Computed values

At the DFT (PBEsol) level, Al₂B₃P₄As (R3m) (remark: doubtful: the gap is so narrow that the bands may be inverted) shows a harmonic mean of the directional hole effective masses of 0.398 mₑ.
According to mBJ, CuCd2GaTe4 (Pmn21) has a harmonic mean of the directional hole effective masses of 0.364 mₑ.
At the DFT (r2SCAN) level, In5AlP5Sb (Pmm2) (remark: doubtful) shows a harmonic mean of the directional hole effective masses of 0.200 mₑ.
According to rVV10, C₆H₁₂N₂PdS₄ (P-1) has a harmonic mean of the directional hole effective masses of 2.383 mₑ.
At the SCAN level, KBrF₂ (R-3m) shows a harmonic mean of the directional hole effective masses of 2.118 mₑ.
At the r²SCAN+SOC level, rhombohedral CdUO₄ ((0001) biaxial strain, ε_∥ = +4.5%, ε_⊥ = 0) shows a harmonic mean of the directional hole effective masses of 2.092 mₑ, a strain energy per atom of 53.44 meV per atom and a mean in-plane stress σ_∥ (positive = tensile) of 13.20 GPa.
At the SCAN level, Na₂H₄InO₄Br (P4/nmm) (constrained to the Na₂H₄InO₄Cl lattice) shows a harmonic mean of the directional hole effective masses of 1.404 mₑ.
According to DFT (LDA), AuRbS₂ (Cmcm) (remark: doubtful) has a harmonic mean of the directional hole effective masses of 1.165 mₑ.
According to DFT (r2SCAN), CuAlCaS₃ (Cmcm) has a harmonic mean of the directional hole effective masses of 1.179 mₑ.
At the r²SCAN+D3(BJ) level, As2SSe2 (C2/m) (at 2 GPa) (remark: doubtful: two programs disagree under rev-vdW-DF2) shows a harmonic mean of the directional hole effective masses of 0.408 mₑ.
According to BEEF-vdW, CO2 (Pbcn) (remark: doubtful) has a harmonic mean of the directional hole effective masses of 3.713 mₑ.
At the AK13 level, Zn₃HgSe₂Te₂ (R3m) shows a harmonic mean of the directional hole effective masses of 0.344 mₑ.
At the DFT (PBEsol) level, Ba₃WO₆ (tribarium tungstate) (Fm-3m) (remark: doubtful) shows a harmonic mean of the directional hole effective masses of 1.023 mₑ.
At the GFN1-xTB (tight binding) level, 3R-molybdenum diselenide (+1% [0001] uniaxial strain) (remark: doubtful: it relaxed to a cell whose proportions differ from the given one's by over 8%) shows a harmonic mean of the directional hole effective masses of 1.501 mₑ, a strain energy per atom of 0.382 meV per atom and a uniaxial stress (+ tensile, − compressive) of 0.573 GPa. In the lab, MoSe2 (phase not stated) shows a hole mass of 0.75 m_e (monolayer, spin-resolved, heavier of two spin-split valence bands).
At the DFT (r2SCAN) level, As₂SnTeSe₄ (P1) shows a harmonic mean of the directional hole effective masses of 0.700 mₑ.
According to r²SCAN+D3(BJ), In2GaSe2S (P3m1) (+1.2% shear strain between [1-100] and [0001]) has a harmonic mean of the directional hole effective masses of 0.295 mₑ, a strain energy per atom of 0.112 meV per atom and a shearing stress of 0.122 GPa.